Computed values

With r²SCAN with half a core hole, we obtain for an O atom (neighbours Ga at 1.89 Å (which has 5 O), In at 2.07 Å (6 O), In at 2.28 Å (6 O), In at 2.52 Å (6 O)) in amorphous InGaZnO4 (defect-free, quenched sample 1, 1 eV broadening, energy scale calibrated to ZnO's measured peak) (remark: not checked against measurements; a learned potential made the glass) a peak cross-section of the O K-edge absorption (1st of 3 peaks) of 0.90 Mb, a peak cross-section of the O K-edge absorption (2nd of 3 peaks) of 0.85 Mb and a peak cross-section of the O K-edge absorption (3rd of 3 peaks) of 0.99 Mb.